First-principles data

PBE predicts that HfZrSi2Se8 [I-4m2] (remark: doubtful) has a m_e* of 0.19 m0.
r2SCAN predicts that Ga2SeS [P6_3mc] (under biaxial strain of +1.5% in the (0001) plane) has a m_e* of 0.17 m0.